Simulation summary

| Compound | Case | Functional | Remark | Result |
|---|---|---|---|---|
| vacancy on an O site with H incorporated, near the interface of Al2O3 on GaAs(001) with Ga termination | 0.1 Å into the amorphous Al2O3 from interface 1, the upper cation-terminated (001) face of GaAs against Al2O3 | HISS | one site in one model; a metastable level in HSE06; the same calculation in HSE06 missed its lab check | transition level above valence band of GaAs (0/-1) 0.86 eV |
| vacancy on the Ga site near the interface of HfO2 and GaAs (110) | 3.3 Å deep in GaAs at the lower interface 2, GaAs(110)/HfO2, 4 As neighbours | r2SCAN | one site in one model; the same calculation in HSE06 missed its lab check | transition level above valence band of GaAs (-2/-3) 0.48 eV |